First-principles data

r2SCAN predicts that MgGaAlS4 [#74] has a mean Bader charge on magnesium atoms of 1.70 e, a mean Bader charge on gallium atoms of 1.36 e, a mean Bader charge on aluminum atoms of 2.36 e and a mean Bader charge on sulfur atoms of -1.36 e.
r2SCAN+rVV10 predicts that Hg2TcCl8 [#12] has an effective mass of electrons in the layer plane of 12 m0, an electron density-of-states effective mass of 13 m0, a conduction band effective density of states N_c at room temperature of 1.2e+21 cm^-3, a CB1–CB2 separation within the CBM spin channel of 0.00 eV, a m_h of 9.4 m0 and an in-plane effective mass of holes of 10 m0.
r2SCAN gives Ba3Rh2O7 [#139] a V/N of 14.3 A^3/atom.
r2SCAN predicts that Rb2AuBrF8 [Immm] has a ΔH_f of -1.84 eV/atom.
r2SCAN predicts that Nb2Rh3Zn [#123] has an unscreened free-electron (Drude) plasma energy of 6.25 eV, a smallest eigenvalue of the unscreened plasma frequency tensor of 5.66 eV, a position of the lowest plasmon resonance of 12.57 eV, a −ε_1/ε_2 at 633 nm of 0.05, a solar energy absorption of an opaque layer of 36 % and a daylight transmission at 10 nm thickness of 16 %.
r2SCAN gives Ca3Ag5Al6 [#59] a Bader volume averaged over Ca sites of 14.0 Å3, a Bader volume averaged over Ag sites of 28.6 Å3 and a Bader volume averaged over Al sites of 15.9 Å3.
r2SCAN predicts that Zr3NiGa3 [#12] has a real part ε_1 of the complex permittivity for 633 nm light of 1.3 and an imaginary part of the relative permittivity at 633 nm of 16.
r2SCAN gives HfZr2Mn8Al [P3m1] a mean Bader charge on hafnium atoms of 1.18 e, a mean Bader charge on zirconium atoms of 1.19 e, a mean Bader charge on manganese atoms of -0.48 e and a mean Bader charge on aluminum atoms of 0.29 e.